First-principles data

We ran DFT-r2SCAN on AuLaS2 (Pbcm, orthorhombic) and found that its absolute value of eQV_zz/h at the gold nucleus is 554 MHz and its highest Au NQR frequency is 304 MHz.
When Al3Au6Eu2 (R-3c, rhombohedral) is calculated with DFT-r2SCAN, the absolute value of eQV_zz/h at the gold nucleus is 263 MHz and the highest Au NQR frequency is 141 MHz.
When IrRu3 (P63/mmc, hexagonal) is calculated with DFT-r2SCAN, the absolute value of eQV_zz/h at the iridium nucleus is 38.9 MHz and the highest Ir NQR frequency is 19.4 MHz.
We ran DFT-r2SCAN on AuSc6Sb2 (P-62m, hexagonal) and found that its absolute value of eQV_zz/h at the antimony nucleus is 7.50 MHz and its highest Sb NQR frequency is 2.25 MHz.